When wz-CdSe (P6_3mc) with In substituting on 6.25% of the Cd sites, 1.1×10²¹ cm⁻³ (periodically repeated neutral impurity, at the pure host's r2SCAN+rVV10 lattice constants, SOC not included) is calculated with TASK on r²SCAN geometries (remark: not checked against measurements), the mean energy of the In s level in the conduction band (above the valence band edge) is 2.94 eV, the bottom of the In s level in the conduction band (above the valence band edge) is 2.24 eV, the top of the In s level in the conduction band (above the valence band edge) is 3.21 eV, the filling of the In s level in the conduction band is 34 % and the share on In of the In s level in the conduction band is 34 %.